Computed values

Formula; System; Method; Remark; Zr 3d EB(defective) − EB(pristine) in the initial-state picture for an atom 4.5 Å from the defect centre [eV]; Zr 3d EB(defective) − EB(pristine) in the initial-state picture for an atom 4.7 Å from the defect centre [eV]
monoclinic zirconium dioxide; La on the Zr site paired with Ta on the Zr site, net charge 0 e; r2SCAN; such values missed their lab check, which had only other elements; 0.06; -0.13